According to PBEsol+D3(BJ), the (001) surface of SnSe$_{2}$ (Fd$\bar{3}$m) (slab thickness = 8.3 Å) has an electron affinity of 5.18 eV. Measurements on SnSe2 (P-3m1) find an electron affinity of 5.18 eV (n-type). According to HSE06@PBE, the (11$\bar{2}$0) surface of Zn$_{2}$STe (R3m) (slab thickness = 8.1 Å) has an electron affinity of 3.25 eV. At the HSE level, an isolated sheet of Pt$_{3}$HfSe$_{4}$Te$_{4}$ (P3m1) (1-layer slab) (remark: doubtful) shows an electron affinity of 4.80 eV. According to r²SCAN, the (100) surface of tetragonal TiSrO$_{3}$ (I4/mcm) (slab thickness = 11.1 Å) has an electron affinity of 3.59 eV. Measurements on TiSrO3 (Pm-3m) find an electron affinity of 3.9 eV. According to LDA, the (100) surface of GaInSb$_{2}$ (Pmn2$_{1}$) (slab thickness = 6.6 Å) has an electron affinity of 4.63 eV. According to RPBE, the (100) surface of InGaN2 (Pmn21) (8.4 Å film) has an electron affinity of 4.17 eV. According to GGA-PBEsol, the (11-20) surface of R8 Sn (R-3) (7.0 Å film, hydrogen-capped) has an electron affinity of 4.00 eV. At the LDA level, Mo substituting for W in a sheet of WS2 (1 in 12) shows an electron affinity of 4.22 eV. At the GGA-PBE level, the (11-20) surface of HgZnS2 (P3m1) (5.9 Å film) shows an electron affinity of 4.09 eV. At the optB88-vdW level, a sheet of InSb3Se3Te3 (remark: doubtful) shows an electron affinity of 4.95 eV. At the GGA-PBEsol level, the (010) surface of ZnMgO$_{2}$ (C2/m) (slab thickness = 6.0 Å) shows an electron affinity of 3.88 eV. According to HSE06@PBE, the (11$\bar{2}$0) surface of LuCsS$_{2}$ (R$\bar{3}$m) (slab thickness = 4.0 Å) has an electron affinity of 1.77 eV. At the vdW-DF level, the (010) surface of AlGa$_{4}$As$_{5}$ (Cm) (slab thickness = 6.1 Å) shows an electron affinity of 4.59 eV. According to r²SCAN, the (010) surface of Sc3AlN4 (C2/m) (4.6 Å film) has an electron affinity of 3.01 eV. According to PBE+D3(BJ), an isolated sheet of Bi$_{2}$Sb$_{2}$S$_{3}$Te$_{3}$ (Cm) (1-layer slab) (remark: doubtful) has an electron affinity of 4.99 eV. At the r²SCAN level, an isolated sheet of Sn$_{3}$TiS$_{7}$Se shows an electron affinity of 5.98 eV. According to GGA-PBE, the (11$\bar{2}$0) surface of AlGa$_{2}$As$_{3}$ (P3m1) (slab thickness = 4.1 Å) has an electron affinity of 3.64 eV. At the LDA level, a sheet of SnSSe (P21/m) (1 layer) shows an electron affinity of 5.50 eV. According to GGA-PBEsol, the (001) surface of CaC$_{2}$ (I4/mmm) (slab thickness = 15.8 Å) has an electron affinity of 4.77 eV. According to PBE+D3(BJ), a sheet of BiSbSTe2 (R3m) (3 layers) (remark: doubtful) has an electron affinity of 4.03 eV. According to HSE, an isolated sheet of BiSb$_{3}$Se$_{2}$Te$_{4}$ (Cm) (3L) (remark: doubtful) has an electron affinity of 4.39 eV. According to rSCAN, a (001) surface slab of SnSc$_{2}$O$_{5}$ (thickness: approx. 10 Å, indexing: ordered cell, substitution: Se for outermost O) has an electron affinity of 5.49 eV. At the HSE level, an isolated sheet of GaInSeTe (R3m) (2L) (remark: doubtful) shows an electron affinity of 4.23 eV. At the optB86b-vdW level, an isolated sheet of rhombohedral MoS$_{2}$ (1-layer slab) shows an electron affinity of 4.29 eV. In the lab, MoS2 (P63/mmc) shows an electron affinity of 4 eV. According to WC, the (11$\bar{2}$0) surface of B$_{2}$CS (R3m) (slab thickness = 8.7 Å) has an electron affinity of 4.20 eV. At the WC level, the (010) surface of ScInN2 (C2/m) (6.4 Å film) shows an electron affinity of 3.79 eV. According to rSCAN, a sheet of MoSeTe (P-3m1) (3 layers) (remark: doubtful) has an electron affinity of 3.74 eV. According to GGA-PBEsol, the (100) surface of Ga$_{3}$As$_{2}$P (I$\bar{4}$m2) (slab thickness = 4.0 Å) has an electron affinity of 3.76 eV. At the LDA level, an isolated sheet of Ge$_{2}$TeSe shows an electron affinity of 3.55 eV. At the GGA-PBE level, a (11$\bar{2}$0) surface slab of CdSiAs$_{2}$ (thickness: approx. 8 Å, indexing: ordered cell, substitution: Sb for outermost As) shows an electron affinity of 4.42 eV. According to vdW-DF-C09, the (0001) surface of 4H-Ge (H-terminated 19.7 Å slab) has an electron affinity of 4.07 eV. According to r²SCAN, the (010) surface of SiSn (Imm2) (H-terminated 7.4 Å slab) has an electron affinity of 3.65 eV.